[WC] AlRu₄Ta₂Ti (space group No. 166) (remark: doubtful: it includes the strain energy of another functional's geometry): formation enthalpy = -0.64 eV per atom
[HSE06 hybrid DFT] AlH₆IO₄ (space group No. 15), S_I defect, 1 of 4 replaced: length of lattice vector a = 9.438 Å, unit-cell edge length b = 13.49 Å, c = 5.204 Å, doped-site bond distance d_avg, averaged over the 6 nearest neighbours = 2.520 Å, volume change per atom = -4.079 %
[EAM (force field)] Mo₅W₂ (space group No. 139): VRH shear modulus G = 131.3 GPa, Young's modulus (Voigt–Reuss–Hill average) = 341.6 GPa, second-order elastic constant C11 = 476.6 GPa, second-order elastic constant C12 = 189.9 GPa, second-order elastic constant C13 = 190.1 GPa, second-order elastic constant C33 = 476.6 GPa
[DFT (PBEsol)] HfZr2N (space group Immm), (010) surface, 6.6 Å film: DOS within ~0.2 eV of EF = 0.768 states/eV per atom
[PET-OMat-S (machine-learned potential)] Bi₂Cs₄CuK (space group No. 166): VRH shear modulus G = 3.38 GPa, Young's modulus (Voigt–Reuss–Hill average) = 9.17 GPa, second-order elastic constant C11 = 18.74 GPa, second-order elastic constant C12 = 9.74 GPa, second-order elastic constant C13 = 2.52 GPa, second-order elastic constant C33 = 29.35 GPa
[DFT (PBEsol)] ordered Cd₀.₂₅Zn₀.₇₅O (space group No. 121) (remark: without LO-TO splitting): highest optical phonon frequency at Γ = 519 cm⁻¹
[vdW-DF3-opt2] ordered Ga₀.₂Al₀.₈N (space group No. 87), (110) surface plane, 4.6 Å thick: calculated Eg = 1.50 eV
[r2SCAN meta-GGA] Al₄Ni₂TiZn (space group No. 139), Zr_Ti defect, 1 of 4 replaced: ΔE_sub = -0.22 eV
[M11] CdGeIn₂N₄ (space group No. 121), Vac_Ge⁰ defect, 32 atoms per supercell: calculated maximum gap around the Fermi energy = 5.981 eV, calculated gap between the highest occupied and lowest unoccupied levels = 5.981 eV, net μ_spin per cell = 4 μ_B, largest local spin magnetic moment μ_spin = 0.598 μ_B
[HSE06 hybrid DFT] BiSb₅Sr₈ (space group No. 82), Sb_Sr⁰ defect (site 1 of 2), 28 atoms per supercell: DOS within ~0.4 eV of EF = 0.471 states/eV per atom
[HSE06 hybrid DFT] Ag₂MgS₄Si (space group No. 121), (100) surface plane, 8.2 Å thick: electron affinity (EA) = 4.71 eV
[PET-OMat-S (machine-learned potential)] La₃ScSe₈Y₃ (space group No. 166), Y_La⁰ defect, relative to the pure elements, supercell of 30 atoms: energy of formation = 0.43 eV
[r2SCAN meta-GGA] Ge5Si (space group C2): length of lattice vector a = 8.340 Å, unit-cell edge length b = 8.352 Å, c = 7.042 Å
[DFT (PBEsol)] Ge₂SSnTe₂ (space group No. 6), P_S defect (next to 4 Ge and 2 Sn), 1 of 4 replaced: calculated gap between the highest occupied and lowest unoccupied levels = 0.000 eV, calculated maximum gap around the Fermi energy = 0.368 eV
[HSEsol] MnCoAlB2 (space group Amm2), (010) surface, 7.2 Å film: DOS within ~0.2 eV of EF = 0.196 states/eV per atom, electron spin polarization in an energy window around EF = 28.35 %, largest local spin magnetic moment μ_spin = 3.398 μ_B
[r2SCAN meta-GGA] AlGaMgS₂Se₂ (space group No. 1) (remark: doubtful): reciprocal of the direction-averaged inverse hole effective mass = 1.376 mₑ
[DFT (PBEsol)] BaBiLi (space group No. 194), (112̄0) surface plane, 7.5 Å thick: surface energy per unit area = 0.70 J m⁻²
[r²SCAN+rVV10] Sr2MgIr3Sb4 (space group C222), Fe substituting for Ir (4-fold site), 1 in 9: DOS within ~0.4 eV of EF = 0.434 states/eV per atom, electron spin polarization in an energy window around EF = -6.07 %, net μ_spin per cell = 3.263 μ_B, largest local spin magnetic moment μ_spin = 3.110 μ_B
[B1WC] Al₂In₃P₃Sb₂ (space group No. 8), Vac_P⁰ defect (next to 1 Al and 3 In), 30 atoms per supercell (remark: doubtful): net μ_spin per cell = 0.500 μ_B, largest local spin magnetic moment μ_spin = 0.111 μ_B
[rVV10] Ca₂I₆Pb (space group No. 162): calculated maximum gap around the Fermi energy = 3.080 eV, calculated gap between the highest occupied and lowest unoccupied levels = 3.080 eV
[HSE06 hybrid DFT] Cu₂IrMg₄ (space group No. 166), (0001) surface plane, 21.1 Å thick: calculated Eg = 0.00 eV
[r2SCAN meta-GGA] Ca₂MoN₃ (space group No. 2), S_N defect (site 2 of 3), 1 of 18 replaced: ΔE_sub = 0.50 eV
[HISS] MnSbTe (space group No. 156), ultrathin sheet, 1 monolayer: net spin moment = 1.01 μB per atom
[r²SCAN-L] beta-tellurium trioxide, Zr_Te defect, 1 of 8 replaced: net μ_spin per cell = 2 μ_B, largest local spin magnetic moment μ_spin = 0.126 μ_B
[r2SCAN meta-GGA] BMg₂Pt₆ (space group No. 123), Oᵢ⁰ defect, relative to the pure elements, supercell of 36 atoms: energy of formation = -0.34 eV
[r²SCAN+SOC] Ba₂InPd₄Sn₃ (space group No. 115), In_Pd⁰ defect (site 3 of 3), 30 atoms per supercell: DOS within ~0.4 eV of EF = 0.526 states/eV per atom
[HSE06 hybrid DFT] AuBaCoP (space group No. 129), (100) surface plane, 7.6 Å thick (remark: doubtful: a missing or small moment may come from starting with too little spin, or none): largest local spin magnetic moment μ_spin = 0.000 μ_B
[vdW-DF3-opt2] BaAu2Sn2 (space group P4/nmm), (100) surface, 9.5 Å film: DOS within ~0.2 eV of EF = 0.563 states/eV per atom
[MACE-MPA-0 (machine-learned potential)] BiMoTi₄ (space group No. 12): volume per atom = 17.7 Å^3/atom
[GAM] Sr9CaSi6 (space group C2/m), Ba substituting for Sr (4-fold site), 1 in 18 (remark: doubtful: it includes the strain energy of another functional's geometry): ΔE_sub = 0.15 eV
[r2SCAN meta-GGA] IrCo2AgAl4 (space group R-3m), (11-20) surface, 6.3 Å film: average nearest-neighbor distance = 2.499 Å, vertical distance between the film's topmost and bottommost nuclei = 4.536 Å, minimum atomic pair distance r_min = 2.434 Å
[DD-RSH-CAM] arsenic pentaselenide (space group No. 43), P_As defect, 1 of 12 replaced (remark: doubtful: the cells may differ in a second way, such as a distortion that only some of them made, so their differences needn't come from the stated change): calculated maximum gap around the Fermi energy = 3.010 eV, calculated gap between the highest occupied and lowest unoccupied levels = 3.010 eV